Calculated properties

- BiCuHgS3 (space group Pc): r2SCAN+rVV10 volume 22.2 Å³/atom
- Li4H3F (space group P3m1): DFT (r2SCAN) electronic permittivity 2.65, lowest optical vibration at Γ 142 cm⁻¹, highest vibration at Γ, with the longitudinal shift 1164 cm⁻¹, mean frequency of the polar vibrations 486 cm⁻¹